## Sc$_{3}$Zr/SiO$_{2}$ interface
r2SCAN results
remark: a learned potential made the glass
effective work function (EWF): 3.44 eV
vacuum WF of the gate electrode with the dielectric removed: 3.04 eV
unrelaxed W$_{ad}$: 3.88 J/m²

## Ti$_{3}$Hf/HfSiO$_{4}$ interface
r2SCAN results
remark: a learned potential made the glass; this method failed a lab check: effective work function on HfO₂
effective work function (EWF): 3.90 eV